Computed values

DFT (r2SCAN) gives a sheet of SnScSbTe4 a hole mass (harmonic mean over directions) of 0.162 m_e.